Simulation summary

crystal  symmetry  case  method  remark  result
sodium tetrabromogallate (NaGaBr4)  Pnma  Te_Br center (site 1 of 3), substituted fraction x = 1/16  MN15-L  -  net spin moment of the cell 1 μB; largest spin moment on one atom 0.522 μB
iron trigallide (FeGa3)  P42/mnm  Rh_Fe center, substituted fraction x = 1/8  LDA  doubtful: the moment doesn't fit the electron count, so bands are partly filled on this k-mesh  net spin moment of the cell 0.794 μB; largest spin moment on one atom 0.287 μB
O3 Ti1 V1  R-3  Sn_Ti center, substituted fraction x = 1/8  vdW-DF-cx  -  net spin moment of the cell 0.000 μB; largest spin moment on one atom 2.074 μB
Ga1 K1 Po2  I4/mcm  Ge_Ga center, substituted fraction x = 1/8  LDA  doubtful  net spin moment of the cell 0.346 μB; largest spin moment on one atom 0.047 μB
Ba1 K2 Mn1 O8 V2  P-3m1  neutral Mn_V center, calculated in a cell of 28 atoms  LDA+U  -  net spin moment of the cell 12 μB; largest spin moment on one atom 4.566 μB
melilite-type Ba2FeGe2O7  -  Bi_Ge center, substituted fraction x = 1/8  r²SCAN+rVV10  -  net spin moment of the cell 17 μB; largest spin moment on one atom 3.580 μB
In2 Mn1 S6 Zr2  C2/m  Cd_In center, substituted fraction x = 1/6  r2SCAN  not the ground state  net spin moment of the cell 14.07 μB; largest spin moment on one atom 4.426 μB
Mo1 S1 Se7 W3  Pm  Bi_Se center (site 6 of 7), substituted fraction x = 1/14  MS1  -  net spin moment of the cell 0.925 μB; largest spin moment on one atom 0.136 μB
scandium orthotantalate (ScTaO4)  P2/m  neutral V_Ta center, calculated in a cell of 24 atoms  r²SCAN-L  doubtful: the cell, or its vacuum, may be too small for this result  net spin moment of the cell 3 μB; largest spin moment on one atom 0.783 μB
zinc(II) sulfide (ZnS)  P3m1  Sn_S center (site 8 of 8), 4.17% Sn substitution  r2SCAN  -  net spin moment of the cell 2 μB; largest spin moment on one atom 0.371 μB
Cd1 Na2 O4 Pb1  P2/m  neutral V_Na center (site 1 of 2), calculated in a cell of 32 atoms  PBEsol  -  net spin moment of the cell 1 μB; largest spin moment on one atom 0.129 μB
tolovkite (IrSbS)  P213  Br_S center, substituted fraction x = 1/8  AM05  doubtful  net spin moment of the cell 0.451 μB; largest spin moment on one atom 0.045 μB
Ba2 Ca1 Mo1 O6  C2/m  neutral V_Ba center, calculated in a cell of 30 atoms  r2SCAN  -  net spin moment of the cell 2 μB; largest spin moment on one atom 0.738 μB
glaserite-type Rb3NaRu2O8  -  neutral V_Rb center (6-fold site), calculated in a cell of 42 atoms  r2SCAN  -  net spin moment of the cell 11 μB; largest spin moment on one atom 0.825 μB
Co6 Ir1  P-6m2  Fe_Ir center, 16.7% Fe substitution  PBEsol  doubtful: differences from other cells or methods may come from unequal k-meshes, smearings or other settings  net spin moment of the cell 59.42 μB
La2 Mo1 O5  I4/m  Sb_Mo center, substituted fraction x = 1/4  r2SCAN  doubtful  net spin moment of the cell 1 μB
Hg2 Se3 Te1 Zn2  R3m  neutral V_Zn center (site 2 of 2), calculated in a cell of 32 atoms  vdW-DF2  doubtful  net spin moment of the cell 0.219 μB; largest spin moment on one atom 0.049 μB
Cd6 Mg1 S3 Te4  R3m  neutral V_Cd center (site 3 of 6), calculated in a cell of 42 atoms  r²SCAN+D3(BJ)  doubtful: the moment doesn't fit the electron count, so bands are partly filled on this k-mesh  net spin moment of the cell 0.750 μB; largest spin moment on one atom 0.113 μB
Mg2 Se1 Te1  Cm  In_Mg center (site 4 of 4), substituted fraction x = 1/16  r2SCAN  -  net spin moment of the cell 1 μB; largest spin moment on one atom 0.252 μB
aluminum trifluoride (AlF3)  Pm-3m  Ge_Al center, substituted fraction x = 1/16  TM  -  net spin moment of the cell 1 μB; largest spin moment on one atom 0.464 μB
potassium tetraoxorhenate(VII) (KReO4)  C2/c  Sr_K center, substituted fraction x = 1/4  LAK  -  net spin moment of the cell 1 μB; largest spin moment on one atom 0.360 μB
H2 Hf1 Se1  R3m  neutral V_Hf center, calculated in a cell of 32 atoms  r2SCAN  doubtful  net spin moment of the cell 0.444 μB; largest spin moment on one atom 0.140 μB
Pt3 S8 V1  P-3m1  Bi_Pt center (site 1 of 2), substituted fraction x = 1/9  LDA  doubtful  net spin moment of the cell 3.404 μB
manganese metal (Mn)  I-43m  Cd_Mn center (site 3 of 4), substituted fraction x = 1/29  PBEsol  doubtful: the cells may be in different spin or electronic states, so their differences needn't come from the stated change  net spin moment of the cell 5.584 μB; largest spin moment on one atom 2.689 μB